DFT results

| Crystal | Space group | System | Method | Result |
|---|---|---|---|---|
| Ga$_2$Ag$_2$Se$_3$S | C2, #5 | point defect F$_{\mathrm{Se}}$, 2a (0, 0.72, 0), allowed μ$_i$ giving the lowest defect ΔH$_f$ | r²SCAN with HSE06 band edges | formation energy at the VBM for charge state +1 0.35 eV; formation energy at the VBM for charge state -1 3.04 eV |
| monoclinic Y2O3 | C2/m | neutral O vacancy, site 2a at 0 0 0, O-rich | DFT (r2SCAN) | formation energy before relaxation 6.92 eV; change in net magnetic moment 0.0 Bohr magnetons |